AgCuHgGeTe4 [#82], temperature: 150
functional: r2SCAN+rVV10
proportion of heat-carrying phonon scattering due to four-phonon interactions in an r2SCAN BTE calculation at 150 K: 15.7 %
Λ at κ_cum/κL = 0.5 (r2SCAN phonon BTE, 150 K): 181.9 nm